DFT results

r2SCAN gives W (Im-3m) (under a constant hydrostatic tension of 2 GPa, in tension along [111], other stresses relaxed, stress and strain counted from the hydrostatic state) a minimum W–W distance at maximum stress among atoms that are neighbors in the unstrained crystal of 2.7 Å and a maximum W-W distance at maximum stress among pairs that are neighbors at zero strain of 3.44 Å.